{"formula": "half-Heusler niobium iron antimonide", "case": "temperature: 300, bands: hse06, carriers: electrons, doping: 19", "xc": "r2SCAN's bands fitted to HSE06's (with spin-orbit coupling)", "SOC-included HSE06 gap of the input bands [eV]": 1.25}
{"formula": "cubic magnesium silver arsenide (MgAgAs)", "sg": "No. 216", "xc": "Meep, on r2SCAN", "wire grid polarizer contrast ratio at 365 nm [dB]": 28.3, "transmittance of the wire-grid polariser at a wavelength of 365 nm [%]": 63}
{"formula": "orthorhombic Sc3SiS2", "sg": "No. 71", "xc": "DFT-r2SCAN", "bulk modulus [GPa]": 94}
{"formula": "tetragonal Si2OS3", "sg": "No. 118", "xc": "r2SCAN+rVV10", "bulk modulus [GPa]": 23}
{"formula": "CsNaY3(O2)F9", "sg": "Amm2", "case": "(010) surface", "xc": "r2SCAN+rVV10", "surface energy [J m-2]": 0.76}
{"formula": "Li2HgSiTe4", "sg": "I-42m", "xc": "r2SCAN+rVV10", "bulk modulus [GPa]": 31}
{"formula": "monoclinic potassium gold aluminum telluride (K2AuAl3Te6)", "sg": "No. 15", "xc": "DFT-HSE06", "theoretical minimum direct band gap [eV]": 2.44}
{"formula": "trigonal sodium lanthanum oxide (Na2LaO2)", "sg": "No. 164", "xc": "r2SCAN+rVV10", "G [GPa]": 15, "Young's modulus of elasticity [GPa]": 40}
{"formula": "orthorhombic strontium tin selenide (Sr4Sn2Se9)", "sg": "No. 55", "xc": "r2SCAN+rVV10 with independent particles and HSE06's gap", "spread of the absorption onset energy E_onset between polarisations [eV]": 0.35, "independent-particle electronic dielectric constant": 6.95, "theoretical maximum solar cell efficiency for a film 500 nm thick [%]": 23.8, "α at λ = 589 nm [per μm]": 5.57}
{"formula": "trigonal AlLiGeSi6As2", "sg": "No. 156", "xc": "DFT-r2SCAN", "bulk modulus [GPa]": 64}
{"formula": "hexagonal Ti-Ta compound Ti2Ta", "sg": "No. 191", "xc": "r2SCAN+rVV10", "mean atomic volume [A^3/atom]": 17.5}
{"formula": "cubic lithium magnesium silicide (Li2MgSi)", "sg": "No. 216", "xc": "DFT-r2SCAN", "mean atomic volume [A^3/atom]": 16.1}
{"formula": "trigonal Sc-Hf-Tc-Al compound Sc4Hf2Tc3Al3 (0001) surface", "sg": "No. 164", "xc": "DFT-r2SCAN", "surface energy [J m-2]": 1.71}
{"formula": "tetragonal GaZnLiGeP2S2", "sg": "No. 113", "xc": "DFT-HSE06", "theoretical band gap E_g [eV]": 2.60}
{"formula": "trigonal Cu4Ge2HI4Br", "sg": "No. 164", "xc": "HSE06+D3", "mean atomic volume [A^3/atom]": 24.6}
{"formula": "orthorhombic strontium palladium oxide (Sr2PdO3)", "sg": "No. 71", "xc": "DFT-r2SCAN", "ΔE_f [eV per atom]": -2.29}
{"formula": "monoclinic rubidium niobium selenide (RbNb3Se3)", "sg": "No. 11", "xc": "DFT-r2SCAN", "remark": "the magnetic order is undecided", "net spin moment [μ_B/atom]": 0.04}
{"formula": "rhombohedral Si2B7P7", "sg": "No. 160", "xc": "DFT-r2SCAN", "static dielectric constant ε_0": 9.7}
{"formula": "rhombohedral Li-Zn compound LiZn3", "sg": "No. 155", "xc": "DFT-r2SCAN", "ρ_ph(300 K) along the most conductive axis [micro-ohm cm]": 8.33, "maximum-to-minimum directional resistivity ratio": 1.33, "r2SCAN electron-phonon resistivity at 77 K in the Ziman approximation [micro-ohm cm]": 1.86, "r2SCAN phonon-limited TCR at 300 K [% per K]": 0.357, "Drude momentum relaxation time at T = 300 K calculated with r²SCAN [fs]": 10.3, "intraband plasma energy at the r2SCAN level [eV]": 6.89}
{"formula": "tetragonal Mg-Hg compound Mg2Hg (111) surface", "sg": "No. 129", "xc": "DFT-r2SCAN", "work function [eV]": 3.83}
{"formula": "rhombohedral Nb3Zr2C4O", "sg": "No. 166", "xc": "DFT-r2SCAN", "net spin moment [μ_B/atom]": 0.00}
{"formula": "cubic hafnium nitride (Hf27N26)", "sg": "No. 225", "xc": "r2SCAN, for the best-conducting or the mean polarisation", "remark": "above a zero of ε1 at 3.53 eV that is too damped to count", "energy of the lowest-lying plasmon mode for the most conducting or the mean polarization [eV]": 16.66}
{"formula": "D8m pentatungsten trisilicide", "xc": "DFT-r2SCAN", "net spin moment [μ_B/atom]": 0.00}
{"formula": "hexagonal Sr2NO6H3", "sg": "No. 189", "xc": "DFT-HSE06", "theoretical minimum direct band gap [eV]": 5.25}